Task: estimate the GGA-PBEsol result for migration of the chromium interstitial in quartz (SiO2) in #154 (path: the lowest for long-range travel along one line, charge 0) (remark: a rival form or path lies close; the supercell may bias an open shell's anisotropy; not checked against measurements).
Answer: lowest principal value of the saddle's elastic dipole less the ground state's orientation average (positive if it expands the crystal) -8.9 eV, middle principal value of the saddle's elastic dipole less the ground state's orientation average (positive if it expands the crystal) -1.0 eV and highest principal value of the saddle's elastic dipole less the ground state's orientation average (positive if it expands the crystal) 0.9 eV

Task: estimate the r²SCAN result for migration of the potassium interstitial in bixbyite In2O3 in #206 (path: the lowest for long-range travel, charge +1) (remark: a rival form or path lies close; not checked against measurements).
Answer: lowest principal value of the saddle's elastic dipole less the ground state's orientation average (positive if it expands the crystal) -1.6 eV, middle principal value of the saddle's elastic dipole less the ground state's orientation average (positive if it expands the crystal) 5.7 eV and highest principal value of the saddle's elastic dipole less the ground state's orientation average (positive if it expands the crystal) 6.3 eV

Q: What does GGA-PBEsol give for migration of the gold interstitial in monoclinic HfO2 in #14 (path: the lowest for long-range travel, charge +3) (remark: a rival form or path lies close; not checked against measurements)?
A: The lowest principal value of the saddle's elastic dipole less the ground state's orientation average (positive if it expands the crystal) is -1.3 eV, the middle principal value of the saddle's elastic dipole less the ground state's orientation average (positive if it expands the crystal) is 11.9 eV and the highest principal value of the saddle's elastic dipole less the ground state's orientation average (positive if it expands the crystal) is 17.2 eV.

Task: estimate the GGA-PBEsol result for vacancy-assisted diffusion of substitutional hafnium on gallium sites in GaN (path: the lowest for long-range travel within one plane, charge -2) (remark: a rival form or path lies close; not checked against measurements).
Answer: lowest principal value of the saddle's elastic dipole less the ground state's orientation average (positive if it expands the crystal) -11.2 eV, middle principal value of the saddle's elastic dipole less the ground state's orientation average (positive if it expands the crystal) 3.0 eV and highest principal value of the saddle's elastic dipole less the ground state's orientation average (positive if it expands the crystal) 10.2 eV

Q: What does HSE give for Sn migration by the interstitial mechanism in β-Ga2O3 in C2/m (path: the lowest for long-range travel along one line, charge +2) (remark: a rival form or path lies close; not checked against measurements)?
A: The lowest principal value of the saddle's elastic dipole less the ground state's orientation average (positive if it expands the crystal) is -10.4 eV, the middle principal value of the saddle's elastic dipole less the ground state's orientation average (positive if it expands the crystal) is 4.8 eV and the highest principal value of the saddle's elastic dipole less the ground state's orientation average (positive if it expands the crystal) is 11.2 eV.

Q: What does r²SCAN give for migration of the iron interstitial in InGaZnO4 in #10 (with its cations ordered, path: the lowest for long-range travel along one line, charge +3) (remark: the supercell may bias an open shell's anisotropy; not checked against measurements)?
A: The lowest principal value of the saddle's elastic dipole less the ground state's orientation average (positive if it expands the crystal) is -4.3 eV, the middle principal value of the saddle's elastic dipole less the ground state's orientation average (positive if it expands the crystal) is 0.2 eV and the highest principal value of the saddle's elastic dipole less the ground state's orientation average (positive if it expands the crystal) is 5.9 eV.

Task: estimate the GGA-PBEsol result for migration of the oxygen interstitial in GaSb (path: the lowest for long-range travel, charge 0) (remark: not checked against measurements).
Answer: lowest principal value of the saddle's elastic dipole less the ground state's orientation average (positive if it expands the crystal) -1.6 eV, middle principal value of the saddle's elastic dipole less the ground state's orientation average (positive if it expands the crystal) 0.8 eV and highest principal value of the saddle's elastic dipole less the ground state's orientation average (positive if it expands the crystal) 1.8 eV

Task: estimate the r²SCAN result for migration of the hydrogen interstitial in rutile GeO2 in #136 (path: the lowest for long-range travel along one line, charge +1) (remark: not checked against measurements).
Answer: lowest principal value of the saddle's elastic dipole less the ground state's orientation average (positive if it expands the crystal) -3.8 eV, middle principal value of the saddle's elastic dipole less the ground state's orientation average (positive if it expands the crystal) -0.8 eV and highest principal value of the saddle's elastic dipole less the ground state's orientation average (positive if it expands the crystal) 2.7 eV

Q: What does GGA-PBEsol give for migration of the germanium interstitial in AlN (path: the lowest for long-range travel within one plane, charge 0) (remark: a rival form or path lies close; not checked against measurements)?
A: The lowest principal value of the saddle's elastic dipole less the ground state's orientation average (positive if it expands the crystal) is -13.3 eV, the middle principal value of the saddle's elastic dipole less the ground state's orientation average (positive if it expands the crystal) is -0.6 eV and the highest principal value of the saddle's elastic dipole less the ground state's orientation average (positive if it expands the crystal) is 14.0 eV.

Task: estimate the HSE result for migration of the indium interstitial in Si (path: the lowest for long-range travel, charge +1) (remark: a rival form or path lies close; the same calculation in r2SCAN missed its lab check).
Answer: lowest principal value of the saddle's elastic dipole less the ground state's orientation average (positive if it expands the crystal) -5.8 eV, middle principal value of the saddle's elastic dipole less the ground state's orientation average (positive if it expands the crystal) -1.1 eV and highest principal value of the saddle's elastic dipole less the ground state's orientation average (positive if it expands the crystal) 10.3 eV

Task: estimate the GGA-PBEsol result for migration of the hydrogen interstitial in zinc-blende ZnS in #216 (path: the lowest for long-range travel, charge -1) (remark: not checked against measurements).
Answer: lowest principal value of the saddle's elastic dipole less the ground state's orientation average (positive if it expands the crystal) -5.1 eV, middle principal value of the saddle's elastic dipole less the ground state's orientation average (positive if it expands the crystal) -3.6 eV and highest principal value of the saddle's elastic dipole less the ground state's orientation average (positive if it expands the crystal) 8.3 eV

Task: estimate the GGA-PBEsol result for migration of the arsenic interstitial in HfZrO4 in #7 (an ordered alloy, path: the lowest for long-range travel along one line, charge -1) (remark: a rival form or path lies close; not checked against measurements).
Answer: lowest principal value of the saddle's elastic dipole less the ground state's orientation average (positive if it expands the crystal) -16.9 eV, middle principal value of the saddle's elastic dipole less the ground state's orientation average (positive if it expands the crystal) -1.8 eV and highest principal value of the saddle's elastic dipole less the ground state's orientation average (positive if it expands the crystal) 7.7 eV

Q: What does r²SCAN give for vacancy-assisted diffusion of substitutional titanium on gallium sites in GaP (path: the lowest for long-range travel, charge -2) (remark: not checked against measurements)?
A: The lowest principal value of the saddle's elastic dipole less the ground state's orientation average (positive if it expands the crystal) is -4.1 eV, the middle principal value of the saddle's elastic dipole less the ground state's orientation average (positive if it expands the crystal) is -0.5 eV and the highest principal value of the saddle's elastic dipole less the ground state's orientation average (positive if it expands the crystal) is 5.3 eV.

Q: What does HSE give for vacancy-assisted diffusion of substitutional antimony on silicon sites in 4H-SiC (path: the lowest for long-range travel, charge -2) (remark: a rival form or path lies close; the supercell may bias an open shell's anisotropy; not checked against measurements)?
A: The lowest principal value of the saddle's elastic dipole less the ground state's orientation average (positive if it expands the crystal) is -17.9 eV, the middle principal value of the saddle's elastic dipole less the ground state's orientation average (positive if it expands the crystal) is -5.1 eV and the highest principal value of the saddle's elastic dipole less the ground state's orientation average (positive if it expands the crystal) is 11.1 eV.

Task: estimate the r²SCAN result for vacancy-assisted diffusion of substitutional copper on beryllium sites in bromellite (BeO) (path: the lowest for long-range travel within one plane, charge -2) (remark: a rival form or path lies close; the supercell may bias an open shell's anisotropy; not checked against measurements).
Answer: lowest principal value of the saddle's elastic dipole less the ground state's orientation average (positive if it expands the crystal) -5.1 eV, middle principal value of the saddle's elastic dipole less the ground state's orientation average (positive if it expands the crystal) -3.3 eV and highest principal value of the saddle's elastic dipole less the ground state's orientation average (positive if it expands the crystal) 9.0 eV

Q: What does HSE give for migration of the gallium interstitial in tetragonal rutile SnO2 (path: the lowest for long-range travel along one line, charge +3) (remark: not checked against measurements)?
A: The lowest principal value of the saddle's elastic dipole less the ground state's orientation average (positive if it expands the crystal) is 2.6 eV, the middle principal value of the saddle's elastic dipole less the ground state's orientation average (positive if it expands the crystal) is 2.6 eV and the highest principal value of the saddle's elastic dipole less the ground state's orientation average (positive if it expands the crystal) is 4.2 eV.

Task: estimate the GGA-PBEsol result for vacancy-assisted diffusion of substitutional scandium on aluminum sites in alpha-Al2O3 in #167 (path: the lowest for long-range travel, charge -3) (remark: a rival form or path lies close; not checked against measurements).
Answer: lowest principal value of the saddle's elastic dipole less the ground state's orientation average (positive if it expands the crystal) -0.7 eV, middle principal value of the saddle's elastic dipole less the ground state's orientation average (positive if it expands the crystal) 8.0 eV and highest principal value of the saddle's elastic dipole less the ground state's orientation average (positive if it expands the crystal) 14.3 eV

Task: estimate the RPBE result for migration of the fluorine interstitial in C54-TiSi2 (path: the lowest for long-range travel along one line) (remark: a rival form or path lies close; not checked against measurements).
Answer: lowest principal value of the saddle's elastic dipole less the ground state's orientation average (positive if it expands the crystal) -5.3 eV, middle principal value of the saddle's elastic dipole less the ground state's orientation average (positive if it expands the crystal) 2.0 eV and highest principal value of the saddle's elastic dipole less the ground state's orientation average (positive if it expands the crystal) 3.4 eV

Q: What does GGA-PBEsol give for migration of the phosphorus interstitial in zinc-blende SiGe in #216 (an ordered alloy, path: the lowest for long-range travel, charge -1) (remark: a rival form or path lies close; not checked against measurements)?
A: The lowest principal value of the saddle's elastic dipole less the ground state's orientation average (positive if it expands the crystal) is -7.3 eV, the middle principal value of the saddle's elastic dipole less the ground state's orientation average (positive if it expands the crystal) is -2.6 eV and the highest principal value of the saddle's elastic dipole less the ground state's orientation average (positive if it expands the crystal) is 11.0 eV.

Task: estimate the r²SCAN result for migration of the helium interstitial in Cu (path: the lowest for long-range travel) (remark: the same calculation in PBEsol missed its lab check).
Answer: lowest principal value of the saddle's elastic dipole less the ground state's orientation average (positive if it expands the crystal) -1.9 eV, middle principal value of the saddle's elastic dipole less the ground state's orientation average (positive if it expands the crystal) 0.5 eV and highest principal value of the saddle's elastic dipole less the ground state's orientation average (positive if it expands the crystal) 0.5 eV

Q: What does HSE give for migration of the phosphorus interstitial in hafnon (HfSiO4) (path: the lowest for long-range travel along one line, charge -1) (remark: not checked against measurements)?
A: The lowest principal value of the saddle's elastic dipole less the ground state's orientation average (positive if it expands the crystal) is -11.8 eV, the middle principal value of the saddle's elastic dipole less the ground state's orientation average (positive if it expands the crystal) is -3.3 eV and the highest principal value of the saddle's elastic dipole less the ground state's orientation average (positive if it expands the crystal) is 11.8 eV.

Task: estimate the r²SCAN result for vacancy-assisted diffusion of substitutional tin on zirconium sites in monoclinic ZrO2 in #14 (path: the lowest for long-range travel along one line, charge -4) (remark: a rival form or path lies close; not checked against measurements).
Answer: lowest principal value of the saddle's elastic dipole less the ground state's orientation average (positive if it expands the crystal) -12.4 eV, middle principal value of the saddle's elastic dipole less the ground state's orientation average (positive if it expands the crystal) 1.8 eV and highest principal value of the saddle's elastic dipole less the ground state's orientation average (positive if it expands the crystal) 6.5 eV

Task: estimate the r²SCAN result for migration of the chromium interstitial in CuAu-type InGaAs2 (an ordered alloy, path: the lowest for long-range travel within one plane, charge +1) (remark: a rival form or path lies close; not checked against measurements).
Answer: lowest principal value of the saddle's elastic dipole less the ground state's orientation average (positive if it expands the crystal) 0.6 eV, middle principal value of the saddle's elastic dipole less the ground state's orientation average (positive if it expands the crystal) 1.5 eV and highest principal value of the saddle's elastic dipole less the ground state's orientation average (positive if it expands the crystal) 4.0 eV

Task: estimate the GGA-PBEsol result for Cl migration by the vacancy mechanism in CaF2 in Fm-3m (path: the lowest for long-range travel, on F's site, paired with a vacancy of F, charge +1) (remark: not checked against measurements).
Answer: lowest principal value of the saddle's elastic dipole less the ground state's orientation average (positive if it expands the crystal) -0.8 eV, middle principal value of the saddle's elastic dipole less the ground state's orientation average (positive if it expands the crystal) 0.9 eV and highest principal value of the saddle's elastic dipole less the ground state's orientation average (positive if it expands the crystal) 6.2 eV

Q: What does r²SCAN give for vacancy-assisted diffusion of substitutional silver on niobium sites in Nb (path: the lowest for long-range travel) (remark: a rival form or path lies close; the same calculation in PBEsol missed its lab check)?
A: The lowest principal value of the saddle's elastic dipole less the ground state's orientation average (positive if it expands the crystal) is -5.3 eV, the middle principal value of the saddle's elastic dipole less the ground state's orientation average (positive if it expands the crystal) is 4.3 eV and the highest principal value of the saddle's elastic dipole less the ground state's orientation average (positive if it expands the crystal) is 4.3 eV.

Task: estimate the HSE result for vacancy-assisted diffusion of substitutional fluorine on oxygen sites in C-type Y2O3 (path: the lowest for long-range travel, charge +1) (remark: a rival form or path lies close; not checked against measurements).
Answer: lowest principal value of the saddle's elastic dipole less the ground state's orientation average (positive if it expands the crystal) -5.5 eV, middle principal value of the saddle's elastic dipole less the ground state's orientation average (positive if it expands the crystal) 0.9 eV and highest principal value of the saddle's elastic dipole less the ground state's orientation average (positive if it expands the crystal) 4.5 eV

Q: What does r²SCAN give for vacancy-assisted diffusion of substitutional boron on gallium sites in GaAs (path: the lowest for long-range travel, charge -3) (remark: this method missed its lab check)?
A: The lowest principal value of the saddle's elastic dipole less the ground state's orientation average (positive if it expands the crystal) is 2.1 eV, the middle principal value of the saddle's elastic dipole less the ground state's orientation average (positive if it expands the crystal) is 4.1 eV and the highest principal value of the saddle's elastic dipole less the ground state's orientation average (positive if it expands the crystal) is 11.1 eV.

Task: estimate the r²SCAN result for migration of the copper interstitial in anatase (TiO2) (path: the lowest for long-range travel, charge +2) (remark: the supercell may bias an open shell's anisotropy; not checked against measurements).
Answer: lowest principal value of the saddle's elastic dipole less the ground state's orientation average (positive if it expands the crystal) -5.6 eV, middle principal value of the saddle's elastic dipole less the ground state's orientation average (positive if it expands the crystal) 1.4 eV and highest principal value of the saddle's elastic dipole less the ground state's orientation average (positive if it expands the crystal) 6.9 eV

Task: estimate the GGA-PBEsol result for Au migration by the vacancy mechanism in Mo in Im-3m (path: the lowest for long-range travel, on Mo's site, paired with a vacancy of Mo) (remark: this method missed its lab check).
Answer: lowest principal value of the saddle's elastic dipole less the ground state's orientation average (positive if it expands the crystal) -3.2 eV, middle principal value of the saddle's elastic dipole less the ground state's orientation average (positive if it expands the crystal) 1.1 eV and highest principal value of the saddle's elastic dipole less the ground state's orientation average (positive if it expands the crystal) 4.2 eV

Q: What does HSE give for migration of the magnesium interstitial in ZrSiO4 in #141 (path: the lowest for long-range travel along one line, charge +2) (remark: not checked against measurements)?
A: The lowest principal value of the saddle's elastic dipole less the ground state's orientation average (positive if it expands the crystal) is -0.6 eV, the middle principal value of the saddle's elastic dipole less the ground state's orientation average (positive if it expands the crystal) is 2.3 eV and the highest principal value of the saddle's elastic dipole less the ground state's orientation average (positive if it expands the crystal) is 3.6 eV.

Task: estimate the RPBE result for As migration by the vacancy mechanism in fluorite-type CoSi2 in Fm-3m (path: the lowest for long-range travel, on Si's site, paired with a vacancy of Si) (remark: a rival form or path lies close; not checked against measurements).
Answer: lowest principal value of the saddle's elastic dipole less the ground state's orientation average (positive if it expands the crystal) -3.0 eV, middle principal value of the saddle's elastic dipole less the ground state's orientation average (positive if it expands the crystal) -2.5 eV and highest principal value of the saddle's elastic dipole less the ground state's orientation average (positive if it expands the crystal) 15.0 eV

Task: estimate the HSE result for migration of the ruthenium interstitial in c-BN (path: the lowest for long-range travel, charge +2) (remark: not checked against measurements).
Answer: lowest principal value of the saddle's elastic dipole less the ground state's orientation average (positive if it expands the crystal) -12.9 eV, middle principal value of the saddle's elastic dipole less the ground state's orientation average (positive if it expands the crystal) -3.2 eV and highest principal value of the saddle's elastic dipole less the ground state's orientation average (positive if it expands the crystal) 5.3 eV